Calculations on ordered Pt3Si0.5Ge0.5 (Cm, no. 8) with PET-OMat-S (machine-learned potential) yield an average volume per atom of 15.5 Å3/atom.
Calculations on ordered PbS0.5Se0.5 (P4/mmm, no. 123) with r2SCAN meta-GGA yield a lattice constant a of 4.301 Å and a cell length c of 6.078 Å.
Calculations on Cu3NbO8Ta (P1, no. 1) with DFT (PBEsol) (remark: not the ground state) yield a DOS spin polarization near E_F of -7.93 %, a G_Hill of 49.33 GPa, a Young's modulus (Voigt–Reuss–Hill average) of 129.3 GPa, a highest spin magnetic moment among all atomic sites of 0.564 μB, a Cu3Nb2O8–Cu3Ta2O8 mixing energy (P-1 endmembers as reference) of 0.249 meV atom⁻¹ and a Poisson's ratio (Voigt–Reuss–Hill average) of 0.311.
Calculations on a Co-on-In substitution (CoIn) in InPd3 (Pm-3m, no. 221) (1 out of 8) with r2SCAN meta-GGA (remark: doubtful: a missing or small moment may come from starting with too little spin, or none) yield a density of states N(E) averaged over approximately E_F ± 0.4 eV of 0.874 states/eV per atom.
With rev-vdW-DF2, we obtain for a Hf-on-W substitution (HfW) (site 2 of 7) in NbTa4W11 (P-4m2, no. 115) (4.55% Hf-doped) a density of states N(E) averaged over approximately E_F ± 0.4 eV of 0.546 states/eV per atom.
With r²SCAN+D3(BJ)-ATM, we obtain for Mg5O6V (C2/m, no. 12) a net magnetization of 0.25 μB/atom.
With HSE06 hybrid DFT, we obtain for KCrC4H4O10 (C2/m) a theoretical largest energy gap near the Fermi level of 5.041 eV, a theoretical energy of the lowest unoccupied state relative to the highest occupied state of 5.041 eV and a highest spin magnetic moment among all atomic sites of 2.602 μB.
With WC, we obtain for a (1 0 0)-oriented surface of AgAu3 (I4/mmm, no. 139) (8.1 Å slab) (remark: doubtful) a density of states N(E) averaged over approximately E_F ± 0.2 eV of 0.338 states/eV per atom.
Calculations on BiCa2Pd3 (R-3m, no. 166) with DFT (PBEsol) yield an incompressibility of 88 GPa.
With HISS, we obtain for a (1 0 1)-oriented surface of AgF4La (P4/mmm, no. 123) (9.9 Å slab) a theoretical lowest direct band-gap energy E_dir of 5.754 eV.
Calculations on MoAl4 (P1) with r2SCAN meta-GGA yield a density of states N(E) averaged over approximately E_F ± 0.4 eV of 0.337 states/eV per atom.
Calculations on a neutral O vacancy (VO) in Li3Nb4O12Sr (Im-3, no. 204) (supercell of 40 atoms) with HSE06 hybrid DFT yield a density of states N(E) averaged over approximately E_F ± 0.4 eV of 0.152 states/eV per atom.